DFT results

compound	space group	system	functional	remark	result
carborundum (SiC)	No. 186	In_Si substitutional defect at a (0001) double Shockley SF (DSSF) with (6,2) stacking, 4H polytype, Zhdanov notation read towards the Si face, charge state -1	PBEsol on rescaled r²SCAN geometries (VASP)	not checked against measurements; uncertain by about 0.01 eV from the potential step across the fault	segregation energy (on the site nearest the fault plane, negative if bound, from the bulk's hexagonal site, from the side of the polar fault on which the guest's energy is lower) 0.217 eV; segregation energy (on the lowest site near the fault, negative if bound, from the bulk's hexagonal site, from the side of the polar fault on which the guest's energy is lower) 0.081 eV
unsupported 5-cation-layer (111) slab cleaved from ferroelectric o-ZrO2 (Pca21)	-	polar axis along c, 5 H2O adsorbed on each surface per 46 Å² cell	PBEsol on r²SCAN+rVV10 geometries	not checked against measurements; includes the effect of the field from its faces' net charge	slab energy in excess of the bulk crystal and free H2O at 0 K, divided by the total area of both surfaces -0.547 J/m^2; ΔE vs. bulk m-phase (P21/c) and free H2O at 0 K -103.9 meV per cation
gas-phase ion-pair dissociation e⁻ + GeOBr2 → GeBr2⁺ + O⁻ + e⁻	-	-	r²SCAN-D4//ωB97X-D3(BJ)	not checked against measurements	thermodynamic threshold energy at 0 K 11.54 eV
gaseous ClCO	-	name: chloroformyl radical	ωB97M-V//ωB97X-D3(BJ)	-	Cl 3p character of the orbital vacated on vertical ionization 29 %; C 2p character of the orbital vacated on vertical ionization 23 %; O 2p character of the orbital vacated on vertical ionization 22 %; C 2s character of the orbital vacated on vertical ionization 22 %; √⟨r²⟩ of the orbital emptied upon vertical ionization 1.5 Å
bare NiSi(010), in the setting Pnma, whose b is the shortest axis	-	surface Si atom (bonded to 4 Ni and Si, and to Si of the adsorbate; 0.1 Å above the adsorbate-free surface's top heavy atom) beside reacted SiCl4 (split into Cl3Si (on Ni and Si) and Cl (on Si)), coverage 0.89 per nm²	r²SCAN on r²SCAN+rVV10 geometries	the thin slab distorts; the surface is metastable, as it has a lower form; other products may be lower	ground-state Bader charge of Si 0.51 e; Bader charge on core-ionised Si, counting the hole's positive charge -0.72 e
wurtzite gallium mononitride	-	rhodium at the gallium position, μ_tot(q = +2) = 0 μB, μ_tot(q = +1) = 1 μB	DD-r²SCAN	from an extrapolated curve; such barriers missed their lab check, and real ones can be far lower	classical electron-capture energy barrier from the crossing of the configuration-coordinate curves, initial charge +2 1.64 eV
amorphous In-Ga-Zn-O (In:Ga:Zn = 1:3:2)	-	O atom (bonded to 2 Ga and 1 Zn; 2.83 Å from the defect) at an O vacancy holding one H (charge -1; as H on metal; the missing O was bonded to 3 Ga; nearest metals Ga at 1.6 Å, Ga at 1.8 Å, Ga at 2.1 Å, Ga at 3.4 Å and Ga at 3.6 Å)	DFT-r2SCAN	such values missed their lab check; a learned potential made the glass; metals trap two of the electrons, and in HSE06 such forms are almost never as stable as charge +1	¹⁷O quadrupolar coupling constant C_Q 4.75 MHz; quadrupole asymmetry parameter η 0.43
amorphous In-Ga-Zn-O (In:Ga:Zn = 1:3:6)	-	O atom (bonded to 1 In and 3 Zn; 3.45 Å from the defect) at interstitial H (charge -1; as H on metal; nearest metals Ga at 1.7 Å, Zn at 1.8 Å, Ga at 2.2 Å, Ga at 2.6 Å and In at 3.5 Å)	LAK on r²SCAN geometries	such values missed their lab check; a learned potential made the glass; usually not the lowest form at this charge	¹⁷O quadrupolar coupling constant C_Q 2.54 MHz